- threefold-coordinated Si with a dangling bond and three Si neighbours near the interface of SiO₂ with Si₀.₇₅Ge₀.₂₅(001) pseudomorphically strained to Si, 0.8 Å into the Si0.75Ge0.25 from interface 2, total charge -1, reaction: Si-H → H in one of that atom's back bonds: HSE06 + transition-state theory with a kT/h prefactor (remark: one path at one site in one model; a carrier stays in the bands, so the reacting atoms have another charge; this method missed its lab check) decadic logarithm of the forward rate constant in 1/s, corrected for zero-point energy, at 125 °C -8.6, decadic logarithm of the forward rate constant in 1/s, corrected for zero-point energy, at 400 °C 0.4, zero-point-corrected log10 of the reverse reaction rate in s⁻¹ at 125 °C 9.5, zero-point-corrected log10 of the reverse reaction rate in s⁻¹ at 400 °C 11.1